Simulation summary

compound  symmetry  system  functional  result
Zn6SSe2Te3  Pm  -3% (001) biaxial strain  PET-OMat-S (machine-learned potential)  E_strain 16.31 meV atom⁻¹; half-trace of the in-plane stress tensor (compression negative) -3.531 GPa
RbIrSbO6  P312  in the RbIrAsO6 lattice  DFT (PBEsol)  calculated bandgap 0.00 eV